DFT results

| Compound | Symmetry | Case | Functional | Remark | Result |
|---|---|---|---|---|---|
| MgLi3 | Pm-3m | Pb_Li, 1 in every 24 substituted | LDA | doubtful | substitutional energy -1.2 eV |
| Pt2Zn3Sn2 | P63/mmc | neutral Pt_Zn (9-fold site), relative to the pure elements, supercell of 42 atoms | r2SCAN | - | E_form 0.4 eV |
| Sn3Se2S4 | Cm | - | HSE06+D3(BJ) | doubtful: it includes the strain energy of another functional's geometry | ΔE_mix vs. R-3m SnS2 and R-3m SnSe2 8.572 meV atom⁻¹ |
| Hf2TaC2N | P3m1 | - | r²SCAN+SOC | doubtful: it includes the strain energy of another functional's geometry | enthalpy of formation -1.2 eV atom⁻¹ |
| ErPt(100) surface | Pnma | 3.5 Å thick layer | WC | - | electronic DOS in a window of about ±0.2 eV centered on the Fermi energy 9.234 states/eV per atom; spin polarisation of the electronic states near the Fermi level -95.54 %; largest on-site spin moment 2.433 μ_B |
| TaWGe2Si2 | P4/mmm | (110) surface, 4.6 Å film | HSE06 | - | electronic DOS in a window of about ±0.2 eV centered on the Fermi energy 0.447 states/eV per atom |
| CdHg2SeTe2 | Cmc21 | (010) surface, 7.8 Å film | HSE12s | - | computed lowest direct bandgap 1.589 eV |
| InGeO3 | P-31m | Sb substituting for Ge, 1 in 6 | HSE06 | - | computed widest band gap in the vicinity of the Fermi level 1.911 eV; computed HOMO-LUMO gap 0.000 eV |